First-principles data

Q: What does rev-vdW-DF2 give for the band of the wag of H bonded to Ge and Si (mixed with the torsion of GeH2 bonded to Ge; one mode per cell) at the reacting site after the step Ge2H6(g) → Ge2H5* + H* (at neighbouring atoms of two dimers in one row (bare Si and bare Si)) on silicon (001) (clean, 2x1 reconstruction) (2.4 nm² cell) (remark: the product may have lower forms)?
A: The harmonic frequency is 736 cm⁻¹.